Simulation summary

Formula & System & Functional & Remark & Result \\
\hline
hydroxylated α-cristobalite SiO2(101) (single silanols, 4.9 OH/nm²) & band of the torsion of OH bonded to Si (one mode per cell) at the reacting site after the step O-SiMe3* + ZrCp(NMe2)3 → O-Zr(C5H5)(NMe2)2* + SiMe3(NMe2) (earlier: SiMe3(NMe2) binds at O-H and loses NMe2 as HNMe2), A_cell = 1.6 nm² & r²SCAN+rVV10 & not checked against measurements; the product may have lower forms & out-of-plane IR intensity per cell 0.1 km/mol \\
β-Si3N4(0001) with 6.0 OH and 6.0 NH per nm² & band of the antisymmetric Hf-N stretch of N bonded to two C and Hf (mixed with the rock of CH3 bonded to N; symmetric N-C stretch of CH3 bonded to N; 2 modes per cell) at the reacting site after the step O-H* + Hf(NMe2)4 → O-Hf(NMe2)3* + HNMe2, 1.5 nm² cell & GGA-PBEsol & not checked against measurements; the product may have lower forms; rough, from few k-points & absolute IR intensity A per cell (E ∥ surface, both directions summed) 73 km/mol \\
unpassivated Ge(100) reconstructed into asymmetric dimers with p(2×2) periodicity & band of the C-H stretch of CH3 bonded to N (the 3rd highest in wavenumber of 3 such; one mode per cell) at the reacting site after the step Hf(NMe2)4 → Hf(NMe2)3* + NMe2*, A_cell = 1.3 nm² & rev-vdW-DF2 & not checked against measurements; the product may have lower forms & out-of-plane IR intensity per cell 14 km/mol \\
amorphous InGaZnO4 with 6.9 OH per nm² & band of the skeletal bend at C bonded to three C and N (mixed with the rock of CH3 bonded to C; the highest in wavenumber of 3 such; one mode per cell) at the reacting site before the step O-SiH2(NHtBu)* + H2O → O-SiH2(OH)* + tBuNH2 (earlier: SiH2(NHtBu)2 binds at O-H and loses NHtBu as tBuNH2), 1.2 nm² cell & rev-vdW-DF2 & not checked against measurements; one small patch, and a learned potential made the glass & out-of-plane IR intensity per cell 0.1 km/mol \\